## Mo3Rh3Pd2 (Immm)
r2SCAN results
closest Mo–Rh contact distance: 2.69 angstrom
smallest rhodium–rhodium separation d_min: 2.69 angstrom
smallest palladium–palladium separation d_min: 2.72 angstrom
smallest molybdenum–molybdenum separation d_min: 2.73 angstrom